Calculated properties

| Crystal | Symmetry | System | Functional | Remark | E_surf [J m⁻²] |
|---|---|---|---|---|---|
| TiCrH | Amm2 | (010) surface, 4.8 Å film | PW91 | doubtful: it includes the strain energy of another functional's geometry | 2.09 |
| (10-10)-oriented Ag2In3 surface | P-3m1 | 4.1 Å thick film | PET-OMat-S (machine-learned potential) | - | 0.63 |